First-principles data

| Formula | Space group | Case | Functional | Remark | Result |
|---|---|---|---|---|---|
| reactant complex of the gas-phase ligand exchange RhCl(CO)2 + Al(N(CH3)2)3 → Rh(N(CH3)2)(CO)2 + Al(N(CH3)2)2Cl | - | singlet | PW6B95-D3(BJ)//ωB97X-D3(BJ) | not checked against measurements | 298 K enthalpy referenced to the isolated reactants -159.6 kJ mol⁻¹ |
| gas-phase reaction Zn(C2H5)(hfac) → Zn(hfac) + C2H5 | - | hfac: hexafluoroacetylacetonate | a collision-limit estimate on ωB97M(2)//PBE0-D3(BJ) with Lindemann falloff | not checked against measurements | lg(k<sub>upper</sub> / s⁻¹) at 300 °C, 100 Pa of N<sub>2</sub> -6.7 |
| alpha-quartz SiO2 | P3221 | Mg on Si's site, charge -2, C2 symmetry, atom: the defect's Mg, with 4 O as neighbours | r²SCAN | - | single-atom spring constant k<sub>max</sub> along the stiffest direction with all other atoms clamped 19.2 eV/Å²; middle eigenvalue of the on-site force-constant matrix with all other atoms held fixed 17.2 eV/Å²; self-force constant along the softest principal axis with the rest of the lattice frozen 16.9 eV/Å² |
| (3 OH + H<sub>2</sub>O)/GaN(0001) with one adsorbate atop every surface Ga | - | band of the wag of OH2 bonded to Ga (mixed with the bend of OH bonded to Ga; the lower in wavenumber of 2 such; one mode per cell), 1.0 nm² cell | r2SCAN+rVV10 | not checked against measurements; the slab has an unscreened polarization field | IR band intensity per simulation cell (electric field along the surface normal) 37 km/mol |
| V_O+H complex in a-InWO with In:W = 14:1 | - | charge -1, with H bonded to In at 1.71 Å, In at 2.06 Å, and 2.38 Å from the nearest O | r²SCAN | a learned potential made the glass; this method's wavenumbers just missed their lab check | harmonic ν<sub>max</sub> of H 1891 cm-1; Bader charge of H -0.40 e |
| rocksalt magnesium oxide | - | P substituting for O (P<sub>O</sub>), charge +2, spin 1/2, about C2 symmetry, nucleus: O with 6 Mg at 2.07 to 2.14 Å, 3.24 Å from the atom with the most spin, mean of 2 alike | r2SCAN on HSE06 geometries | this charge is never the stable one; in a test radical the isotropic part was over 25% off the all-electron value | isotropic ¹⁷O hyperfine constant A<sub>iso</sub> -4.85 MHz; b(¹⁷O) in A∥ = a + 2b -2.73 MHz |
| CH<sub>3</sub>C(CH<sub>3</sub>)OH adsorbed on the Cu(111) surface | - | - | r2SCAN+rVV10//rev-vdW-DF2 | the same calculation in rev-vdW-DF2 missed its lab check | formation energy relative to CH<sub>4</sub>(g), H<sub>2</sub>O(g) and H<sub>2</sub>(g) 2.83 eV |
| fluorite calcium fluoride | - | vanadium substituting for Ca | r²SCAN | this charge state isn't settled | nearest-neighbour distance d<sub>NN</sub> of V (neighbour: F), charge -2 2.10 Å; V off-site displacement, q = -2 0.95 Å |
| polar orthorhombic (Pca21) HfO2 with Cr on 18.8% of the cation sites and compensating vacancies on 4.69% of the O sites | - | stress-free, one quasi-random Hf26Cr6O61 cell | r2SCAN+rVV10 | - | Q<sub>Bader</sub>(Cr), mean 1.87 e; Q<sub>Bader</sub>(Hf), mean 2.72 e; Q<sub>Bader</sub>(O), mean -1.34 e |
| the gas-phase dissociative electron attachment e⁻ + FeH2(CO)2 → FeH2(CO)⁻ + CO | - | - | ωB97M-V//ωB97X-D3(BJ) | not checked against measurements | thermochemical onset at 0 K -0.44 eV |
| layer of adsorbed CH<sub>3</sub>O on Si-terminated C49 TiSi<sub>2</sub>(021) (lattice parameters a < c < b) | - | 1.36 nm² cell | rev-vdW-DF2 | - | work function Φ at 0.7 nm⁻² 4.52 eV; average Bader charge per adsorbate at a coverage of 0.7 nm⁻² -0.80 e; work function Φ at 3.7 nm⁻² 3.24 eV; average Bader charge per adsorbate at a coverage of 3.7 nm⁻² -0.82 e; work function Φ at 5.2 nm⁻² 3.32 eV; average Bader charge per adsorbate at a coverage of 5.2 nm⁻² -0.83 e |
| pair of neutral La and Hf atoms in vacuum | - | lowest electronic state found, the interaction energy over the bare nuclei's repulsion | scalar-relativistic r2SCAN | not checked against measurements; r2SCAN's free La atom has a configuration that isn't the lowest in CCSD(T); lacks spin-orbit coupling, which matters here | screening function at an interatomic distance of 1.8 Å 0.000218; screening function at an interatomic distance of 2 Å 3.46e-05; screening function at an interatomic distance of 2.2 Å -5.9e-05; screening function at an interatomic distance of 2.4 Å -9.82e-05 |
| zinc blende GaN with Lu on 41.7% of the cation sites | - | stress-free, one quasi-random Ga28Lu20N48 cell | r2SCAN+rVV10 | not checked against measurements | lattice parameter a 4.740 Å |
| SiO<sub>2</sub>/Si(001) | - | Si atom (bonded to 3 O at 1.62 to 1.63 Å and 1 Si at 2.40 Å; 1.3 Å from the defect's centre; 2.4 Å into the amorphous SiO2 from the interface) at an O vacancy (charge 0; 1.4 Å into the amorphous SiO2 from the interface) in a stack | HSE06 ΔSCF | atoms' shifts narrowly missed their lab check; one small model of the interface; the frozen core made Si's shifts 12% too large in test molecules; includes this model's interface dipole | Si 2p core-level binding-energy shift ΔE<sub>B</sub> from the average peak position inside the pristine silicon 2.92 eV |
| a-In<sub>2</sub>O<sub>3</sub> | - | In atom (neighbours O at 2.12, 2.14, 2.18, 2.21, 2.22 and 2.29 Å; nearest metal In at 3.00 Å; 4.63 Å from the defect) at an O vacancy holding one H (charge 0; as H on metal; the missing O was bonded to 3 In; nearest metals In at 1.6 Å, In at 2.1 Å, In at 2.4 Å, In at 3.1 Å and In at 3.8 Å) | r²SCAN | a learned potential made the glass; this form is never the stable one in HSE06 | spin-up minus spin-down s-electron count in the atomic PAW sphere 0.003 electrons; p component of the local spin magnetization in the PAW sphere 0.003 electrons; atomic d spin population ρ<sub>d</sub> within the PAW radius 0.002 electrons |
| silicon-I | - | C–Cr defect pair (C<sub>Si</sub>–Cr<sub>i</sub>), charge 0, spin 2, about Cs symmetry, nucleus: Si with 4 Si at 2.31 to 2.39 Å and 1 Cr at 2.57 Å, 2.57 Å from the atom with the most spin | DD-PBE0 on HSE06 geometries | the isotropic part lacks core polarization | ²⁹Si isotropic hyperfine coupling constant 6.99 MHz; axial component b of the ²⁹Si hyperfine tensor (A∥ = a + 2b) 0.37 MHz |